Computed values

Crystal; Case; Method; Remark; ⁴⁷Ti principal hyperfine coupling constant (smallest in magnitude) [MHz]; ⁴⁷Ti principal hyperfine coupling constant (intermediate in magnitude) [MHz]; ⁴⁷Ti principal hyperfine coupling constant (largest in magnitude) [MHz]; Core-polarization (CP) term of the ⁴⁷Ti contact hyperfine interaction [MHz]
anatase TiO2; interstitial hydrogen atom next to magnesium incorporated on the titanium sublattice (H_i–Mg_Ti), charge 0, spin 1/2, about Cs symmetry, nucleus: Ti with 6 O at 1.84 to 2.06 Å, 2.06 Å from the atom with the most spin, the higher in isotropic coupling's size of 2 such; HSE06 hybrid DFT; this charge is never the stable one; 3.00; 3.50; 3.62; -1.18